[HSE06 on r2SCAN geometries] amorphous In-Ga oxide (In:Ga = 2:1), In atom (bonded to 6 O; 3.77 Å from the defect) at an O vacancy (charge +2; the missing O was bonded to 1 In and 2 Ga; nearest metals Ga at 2.1 Å, Ga at 2.2 Å, In at 2.3 Å, Ga at 3.2 Å and In at 3.5 Å) (remark: such values missed their lab check, which had only other elements; a learned potential made the glass): quadrupole coupling C_Q of ¹¹⁵In = 186 MHz
[HSE06 on r2SCAN geometries] amorphous In-Ga-Zn oxide (In:Ga:Zn = 10:1:1), In atom (bonded to 5 O; 2.87 Å from the defect) at an O vacancy holding two H (charge +2; as one H on metal and a hydroxyl; the missing O was bonded to 2 In and 1 Ga; nearest metals Ga at 1.8 Å, In at 2.0 Å, In at 2.3 Å, In at 3.2 Å and In at 3.5 Å) (remark: such values missed their lab check, which had only other elements; a learned potential made the glass): quadrupole coupling C_Q of ¹¹⁵In = -269 MHz
[HSE06 on r2SCAN geometries] amorphous In-Zn-O with In:Zn = 2:1, In atom (bonded to 6 O; 3.37 Å from the defect) at an O vacancy with one H 3.3 Å away (charge -1; as H on metal; the missing O was bonded to 3 In and 1 Zn; the metals nearest to the vacant site are In at 1.8 Å, In at 1.9 Å, In at 2.0 Å, In at 3.4 Å and In at 3.5 Å) (remark: such values missed their lab check, which had only other elements; a learned potential made the glass; metals trap two of the electrons, and in HSE06 such forms are almost never as stable as charge +1): quadrupole coupling C_Q of ¹¹⁵In = -202 MHz
[HSE06 on r2SCAN geometries] amorphous In-Zn-O with In:Zn = 5:1, In atom (bonded to 5 O; 2.44 Å from the defect) at interstitial H (charge +1; as a hydroxyl; nearest metals In at 2.4 Å, In at 2.6 Å, Zn at 2.8 Å, In at 2.8 Å and In at 2.8 Å) (remark: such values missed their lab check, which had only other elements; a learned potential made the glass): quadrupole coupling C_Q of ¹¹⁵In = 210 MHz